Calculated properties

compound & symmetry & method & m$_h$* (∥ c) [m_0] & hole effective mass along b [m_0] \\
\hline
Li$_3$Ti$_2$V$_2$O$_8$ & C2/m & r2SCAN+U & 1.5 & 4.0 \\